Calculated properties

* gas-phase reaction AlCl3(PMe3) → AlCl3 + PMe3: PBE0-D3(BJ) interatomic distance from aluminum to the phosphorus atom of the leaving ligand in the reactant 2.398 Å, overall Wiberg-Mayer bond order between the leaving ligand and the rest of the complex 0.61, relaxed stretching force constant of the bond being broken 122 N/m, Q_Bader(L), L = leaving ligand, reactant geometry 0.09 e, electronic dissociation energy to unrelaxed fragments 225 kJ/mol